Computed values

Within r²SCAN, ScMgPtIn (space group F-43m) is found to have a G-modulus of 30.0 GPa, a modulus of elasticity of 81.7 GPa, a lateral contraction ratio ν of 0.36, a ρ_calc of 8.39 g/cm³, a bulk modulus (K) of 99.1 GPa and an AU of 4.1.
Within r²SCAN, KBe4(BO3)3 (space group P2/c, no. 13) is found to have a G-modulus of 67.3 GPa, a modulus of elasticity of 169 GPa, a lateral contraction ratio ν of 0.26, a ρ_calc of 2.69 g/cm³, a bulk modulus (K) of 107 GPa and an AU of 1.3.
Within r2SCAN+rVV10, Cr2ZrTe4 (space group C2/m, no. 12) is found to have a G-modulus of 32.6 GPa, a modulus of elasticity of 81.8 GPa, a lateral contraction ratio ν of 0.25, a ρ_calc of 6.37 g/cm³, a bulk modulus (K) of 55.4 GPa and an AU of 0.23.
Within r²SCAN, KNaSi2O5 (space group P2_1/c, no. 14) is found to have a G-modulus of 27.8 GPa, a modulus of elasticity of 69.2 GPa, a lateral contraction ratio ν of 0.25, a ρ_calc of 2.70 g/cm³, a bulk modulus (K) of 44.0 GPa and an AU of 0.59.
C11H12CoN2O4 (space group P-1, no. 2) was studied in r2SCAN+rVV10, where its G-modulus equals 8.1 GPa, its modulus of elasticity equals 21.0 GPa, its lateral contraction ratio ν equals 0.30, its ρ_calc equals 1.83 g/cm³, its bulk modulus (K) equals 14.5 GPa and its AU equals 4.3.
CrSn2O5 (space group P-1, no. 2) was studied in r2SCAN+U, where its G-modulus equals 53.8 GPa, its modulus of elasticity equals 145 GPa, its lateral contraction ratio ν equals 0.35, its ρ_calc equals 6.22 g/cm³, its bulk modulus (K) equals 152 GPa and its AU equals 1.4.
CaCu3Zn2 (space group P6/mmm, no. 191) was studied in r²SCAN, where its G-modulus equals 41.9 GPa, its modulus of elasticity equals 109 GPa, its lateral contraction ratio ν equals 0.30, its ρ_calc equals 6.41 g/cm³, its bulk modulus (K) equals 89.6 GPa and its AU equals 0.10.
C2H3N3O4SZn (space group P-1, no. 2) was studied in r2SCAN+rVV10, where its G-modulus equals 12.4 GPa, its modulus of elasticity equals 32.6 GPa, its lateral contraction ratio ν equals 0.31, its ρ_calc equals 2.62 g/cm³, its bulk modulus (K) equals 25.7 GPa and its AU equals 4.6.